Within PBE+D3(BJ), a 2D sheet of niobium(IV) sulfide (two stacked monolayers, same orientation, sulfur over hollow sites) is found to have a work function of 6.09 eV.
A 2D sheet of GeBiSbTe4 (bilayer, 0° twist, Te atop Te) was studied in rev-vdW-DF2 (remark: doubtful), where its work function equals 5.33 eV.
A 2D sheet of tantalum disulphide (bilayer, 180° twist, S on top of Ta) was studied in PBE+D3(BJ), where its work function equals 5.96 eV.
A 2D sheet of VPO3 (180°-twisted bilayer, O-on-O stacking) was studied in GGA-PBE (remark: doubtful: the run may have ended in a false, metastable or unconverged electronic or spin state), where its work function equals 4.57 eV.